First-principles data

## Cs2Tl3I4Br [C2/m]
hybrid DFT (HSE06) results
density: 4.902 g/cm³
mean distance to the nearest neighbour: 3.484 Å
lattice constant a: 18.38 Å
lattice constant b: 5.083 Å
lattice constant c: 13.14 Å
β of the conventional cell: 125.9 °

## SnTa2O6 [C2/m]
SevenNet-l3i5 (machine-learned potential) results
formation energy: -2.47 eV/atom

## AgSe2O5 [P-1], substitutional Zn impurity at the Ag site, sublattice concentration 1/4
PET-OMat-S (machine-learned potential) results
remark: doubtful: it includes the strain energy of another functional's geometry
substitution energy: -2.42 eV

## RhTi2 [I4/mmm], (001) slab, film thickness 4.8 Å
r2SCAN-L results
density of states within about 0.2 eV of the Fermi level: 1.625 states/eV per atom